crystal; case; theory; remark; result
the reaction MoOBr* → MoBr* + O* on Mo(321); -; r²SCAN+rVV10//rev-vdW-DF2; this method puts whole depositions too far uphill; reaction energy with each species adsorbed separately -0.19 eV
hydroxylated m-ZrO₂(1̄11), bridging OH coverage 4.5 nm⁻²; "reaction [C2H3O2]* + Zr(NMe2)4 → NMe2* + [C2H3O2]Zr(NMe2)3* (Zr(NMe2)4 = tetrakis(dimethylamido)zirconium) at a full inhibitor layer of acetic acid (bound by AcOH + OH* → C2H3O2* + H2O; 4.5 per nm²), less one molecule per cell,, 1.33 nm² cell"; HSE06-D3(BJ)//r²SCAN+rVV10; "not checked against measurements; in the adsorbed product the ligand only bridges to the surface"; energy of the adsorbed products relative to the separated reactants -0.69 eV
reaction NH2* → NH* + H* on Si-terminated ZrSi2(021) (axes c < a < b); -; RPBE//rev-vdW-DF2; not checked against measurements; reaction energy with each species adsorbed separately 0.07 eV
amorphous SiO2 with 4.1 OH per nm², carrying the product of O-H* + Mo(cht)(CO)3 → O-Mo(CO)3(cht·H)*; reaction Mo(CO)3(cht·H)* + H2 → Mo(CO)2(cht·H)(H2)* + CO, 1.45 nm² cell; optB88-vdW//r²SCAN+rVV10; "not checked against measurements; one patch of a glass that a learned potential made; the slab has a lower form"; ΔE, separated reactants → separated products 1.11 eV
Al–Me-amd bond scission in Al(Me-amd)(C₂H₅)* to Al(C₂H₅)* + Me-amd* on the Al/Sc-terminated Al₃Sc(111) slab; Me-amd: N,N'-dimethylacetamidinate; RPBE//rev-vdW-DF2; this method puts whole depositions too far uphill; reaction energy with each species adsorbed separately 0.36 eV
cleavage of hydrogen from surface-bound Ru(C₂H₅)Cl₃, with Ru(C₂H₄)Cl₃ and H both staying adsorbed, on RuAl(100) terminated by aluminum; -; optB88-vdW//rev-vdW-DF2; "this method puts whole depositions too far uphill; the program warned about an electronic state"; reaction energy with each species adsorbed separately -0.10 eV
the reaction Cu(CH3C(O)CHC(CH2)O)* → Cu* + CH3C(O)CHC(CH2)O* on Al-terminated θ-CuAl2(001); -; r²SCAN+rVV10//rev-vdW-DF2; "this method puts whole depositions too far uphill; the surface itself rearranges"; reaction energy with each species adsorbed separately -0.97 eV
clean W(110); "reaction Mo(CO)6 → Mo(CO)5* + CO* at a full inhibitor layer of trimethylamine (bound by NMe3 → C3H8N* + ½ H2; 3.4 per nm²), less one molecule per cell,, 1.48 nm² cell"; rev-vdW-DF2//r²SCAN+rVV10; "not checked against measurements; the inhibitors move aside, over an unknown barrier"; energy of the adsorbed products relative to the separated reactants -3.66 eV
the reaction CCCC* → 2 C2* on Al/Ir-terminated IrAl(110); -; RPBE//rev-vdW-DF2; not checked against measurements; reaction energy with each species adsorbed separately -0.59 eV
C₂H₂* → 2 CH* on Ir(211); -; r²SCAN+rVV10//rev-vdW-DF2; not checked against measurements; reaction energy with each species adsorbed separately -0.19 eV
N(CH₃)₂_ad → CH₃NCH₂_ad + H_ad on δ-Ni₂Si (100) (Ni-terminated, axes b < a < c); -; rev-vdW-DF2; not checked against measurements; reaction energy with each species adsorbed separately 0.38 eV
reaction Cu(P(CH3)3)(Cp)* + O* → Cu(cyclo[CCHCHCHCH])(P(CH3)3)* + OH* on Cu(111); -; optB88-vdW//rev-vdW-DF2; this method puts whole depositions too far uphill; reaction energy with each species adsorbed separately -0.89 eV
H-terminated Si(100)-(2×1), one H per dimer atom; "etch step F2(g) → F (on a further Si and a further Si) + F (on the site's own Si), with the surface's Si-Si parted (the first reaction of F2 near the Si-Ge dimer bond of (*Ge)2(*GeH)SiH; Ge in place of three of the site's Si neighbours), 1.18 nm² cell"; RPBE//r²SCAN+rVV10; not checked against measurements; ΔE from the separated reactants to the product -5.23 eV
reaction Si(CH3)(N(C(CH3)(NCH3))(CH3))* → Me-amd* + SiCH3* on Ru(0001); Me-amd: N,N'-dimethylacetamidinate; rev-vdW-DF2; not checked against measurements; reaction energy with each species adsorbed separately -0.20 eV
elementary step Ta(NH)I₂* → TaNI₂* + H* on the N-terminated (101̄1) surface of ε-phase TaN; -; rev-vdW-DF2; this method puts whole depositions too far uphill; reaction energy with each species adsorbed separately -0.64 eV
disordered RuO2 layer on Ru(0001), with 3.8 OH per nm² (a model of ruthenium's native oxide); "reaction Ru(tmm)(CO)3 → Ru(tmm)(CO)2* + CO (Ru(tmm)(CO)3 = tricarbonyl(trimethylenemethane)ruthenium) at a full inhibitor layer of aniline (bound by aniline + OH* → C6H6N* + H2O; 3.8 per nm²), less one molecule per cell,, 1.57 nm² cell"; optB88-vdW//r²SCAN+rVV10; "not checked against measurements; its electronic state is in doubt; one patch of a glass that a learned potential made"; ΔE, separated reactants → separated products 0.50 eV